Calculated properties

| crystal | symmetry | case | functional | remark | log10 of the permeability in atoms/(m s) (100 °C) | log10 of the permeability in atoms/(m s) (400 °C) | log10 of the permeability in atoms/(m s) (800 °C) |
|---|---|---|---|---|---|---|---|
| NbC (columbium carbide) | Fm-3m, #225 | F hopping between interstitial positions, ground state F on a C site with the C atom pushed out, 1 bar each of HF and H2, dilute limit, no compound formation | RPBE + harmonic transition-state theory on rescaled r²SCAN geometries and vibrations | not checked against measurements; the defect's cell may have distorted, which slightly raises its energy; one saddle of the network is mostly a move of host atoms, with an assumed prefactor | -71.2 | -31.7 | -13.4 |